We ran PET-MAD (a learned potential) on a Σ11(113) grain boundary in copper with carbon replacing the host atom at the small-volume site and found that its mean segregation energy ΔE_seg per point defect is 0.157 eV and its GB excess volume is 0.753 Å.
We ran PET-MAD (a learned potential) on the Ru (10-15) GB co-doped with C (interstitial positions 1 and 2) and O (small-volume substitutional position) and found that its mean segregation energy ΔE_seg per point defect is -1.17 eV, its specific grain-boundary energy is -0.0147 J/m^2 and its GB excess volume is 0.690 Å.